## AlTaPt2 [P4/mmm, tetragonal]
DFT-r2SCAN results
optical absorption per unit volume of a small spherical particle in water between 400 and 700 nm: 19 μm²/μm³
optical absorption per unit volume of a small spherical particle in water between 700 and 1350 nm: 5.2 μm²/μm³

## MnSbF4 [I41/amd, tetragonal]
r2SCAN+U results
Mn-projected spin moment magnitude from a calculation with spin-orbit coupling: 4.08 μ_B

## Ta3TiN4 [Pm-3m, cubic]
DFT-r2SCAN results
interband part of Im ε(ω) at a photon energy of 0.5 eV: 32
interband part of Im ε(ω) at a photon energy of 0.75 eV: 11
interband part of Im ε(ω) at a photon energy of 1 eV: 7.4
interband part of Im ε(ω) at a photon energy of 1.25 eV: 6.4
interband part of Im ε(ω) at a photon energy of 1.5 eV: 5.5
interband part of Im ε(ω) at a photon energy of 2 eV: 4.6

## CuRhNiNb [I-4m2, tetragonal]
DFT-r2SCAN results
remark: metallic, and in good metals electrons carry most of the heat
Pugh's ductility index (B/G): 2.78
longitudinal acoustic velocity: 5.80 km s⁻¹
S-wave velocity V_S: 2.86 km s⁻¹
v_m: 3.21 km s⁻¹
θ_D: 403 K
glass limit of κ_lat: 1.1 W/m-K

## Pd12Y4P [Im-3m, cubic]
DFT-r2SCAN results
CIELAB lightness L*: 78
colour parameter a*: -3
CIELAB yellow-blue coordinate b*: -2
C*_ab: 3

## Mn2CeNa3Se6 [C2/m, monoclinic]
DFT-r2SCAN results
number of 5d electrons per cerium atom in filled states: 2.1
number of 4f electrons per cerium atom in filled states: 1.1
centroid of the occupied Ce 4f PDOS (E_F = 0): -1.13 eV
number of 3d electrons per manganese atom in filled states: 5.3
centroid of the occupied Mn 3d PDOS (E_F = 0): -3.25 eV
number of 4p electrons per selenium atom in filled states: 4.9

## ZnCo2Zr2 [Immm, orthorhombic]
DFT-r2SCAN results
magnetic moment per atom: 0.0 μ_B/atom

## Al2GaCu8 [C2/m, monoclinic]
DFT-r2SCAN results
spectral width of the hyperbolic regime: 0.00 eV
⟨ε_2^inter⟩ (800–2500 nm): 25

## NbNaRb2Se4 [Fddd, orthorhombic]
r2SCAN+rVV10 shifted to the HSE06 gap results
static refractive index n(0): 2.13
high-frequency dielectric constant: 4.54
refractive index n (λ = 589 nm): 2.30
Δn (long-wavelength limit): 0.032
optical anisotropy Δn (589 nm): 0.043
Abbe value: 7.3

## Dy4Te3S4 [C2/m]
DFT-HSE06 results
remark: 4f levels left out
calculated VBM–CBM gap: 2.1 eV

## C16H11NOS [Cc, monoclinic]
r2SCAN + SOC results
energy separation of the spin-split valence bands: 0.00 meV
conduction-band spin splitting Δ_c: 0.00 meV

## Rb2KTlF4 [P2/m]
DFT-HSE06 results
calculated minimum direct band gap: 5.35 eV
calculated fundamental gap including spin–orbit effects: 5.03 eV
calculated SOC-corrected minimum direct gap: 5.07 eV

## Sc2Zr5Al [Amm2]
DFT-r2SCAN results
calculated VBM–CBM gap: 0.0 eV

## C20H22CdN8O6 [P-1, triclinic]
DFT-HSE06 results
calculated VBM–CBM gap: 2.8 eV

## Li2Y2NpS6 [C2/m]
DFT-HSE06 results
calculated minimum direct band gap: 2.94 eV

## AgCrZrS4 [Cm]
r2SCAN shifted to the HSE06 gap results
static refractive index n(0): 3.01
high-frequency dielectric constant: 9.06
refractive index n (λ = 589 nm): 3.73
Δn (long-wavelength limit): 0.210
optical anisotropy Δn (589 nm): 0.721
direct absorption onset at α = 1 μm⁻¹: 1.63 eV